DFT results

Sn8Ge23TcTe32 [Cm] by r²SCAN+rVV10 => heat of formation -0.06 eV atom⁻¹
Mg2Ni3Al2 [I4/mmm, tetragonal] by r2SCAN => compression modulus 98 GPa
Cu2GeTe3 [Cc, monoclinic] by r²SCAN+rVV10 => ρ_calc 6.11 g/cm³, E_compound − E_competing phases 17 meV atom⁻¹, E_coh per atom 3.40 eV atom⁻¹ [lab value: Cu2GeTe3 (phase not stated): density = 5.92 g/cm³]
Ca4IrIn [P-1] by r2SCAN => compression modulus 31 GPa
YIrZn [Pnma] by r2SCAN => magnetic moment per atom 0.00 μ_B/atom
AlVO4 [P3_121, trigonal] by r2SCAN => heat of formation -2.83 eV atom⁻¹
CaBr2 [Pa-3], (111) surface by r²SCAN+rVV10 => E_vac − E_VBM 7.46 eV
(102)-oriented ZrNiSi2 surface [P4/nmm, tetragonal] by r2SCAN => surface energy per unit area 1.73 J/m2
ZrVGe [P4/nmm, tetragonal] by r2SCAN => ρ_calc 7.00 g/cm³, E_coh per atom 5.50 eV atom⁻¹, electronic DOS g(EF) 0.433 per eV per atom
ScGaO3 [R-3, rhombohedral] by PBEsol => compression modulus 201 GPa
CaO2 [C2/c, monoclinic] by the study of doping limits (r²SCAN, against HSE06's band edges) => p-type Fermi-level pinning energy above the valence-band maximum -0.64 eV, n-type Fermi-level limit below EC 2.69 eV
AgSn2Te3 [P4/mmm, tetragonal] by r2SCAN => heat of formation -0.17 eV atom⁻¹
Pt3PbSn5 [C2/c, monoclinic] by r2SCAN => magnetic moment per atom 0.00 μ_B/atom
RbTlCa6Nb16O32 [P2, monoclinic] by r2SCAN => heat of formation -2.79 eV atom⁻¹
CuAg7In24As16Se16 [P-42m] by HSEsol => magnetic moment per atom 0.00 μ_B/atom
(010)-oriented Dy2Ir3Ga9 surface [Cmcm, orthorhombic] by RPBE => work function Φ 3.55 eV
Li2TaNbO6 [R3] by r2SCAN => heat of formation -2.87 eV atom⁻¹
tellurite (TeO2) by r²SCAN+D4 => compression modulus 35 GPa [lab value: bulk modulus = 51.3 GPa (orthorhombic)]
YCoAl [Pnma, orthorhombic] by r2SCAN => rigidity modulus 46 GPa, Young's modulus 116 GPa
Dy2Ge3O9 [P-1] by r2SCAN => mean atomic volume 11.5 Å3/atom
Zr2TeO6 [P21/c] by r2SCAN => ρ_calc 5.87 g/cm³, E_compound − E_competing phases 25 meV atom⁻¹, E_coh per atom 6.24 eV atom⁻¹
Na2Ga2ThSi3O12 [I4_1/acd, tetragonal] by r2SCAN => ρ_calc 5.29 g/cm³, E_compound − E_competing phases 76 meV atom⁻¹, E_coh per atom 5.88 eV atom⁻¹
KCdVO4 [Cmcm, orthorhombic] by r2SCAN => heat of formation -2.19 eV atom⁻¹
Pd3As4P2 [Pca2_1, orthorhombic] by r2SCAN => magnetic moment per atom 0.00 μ_B/atom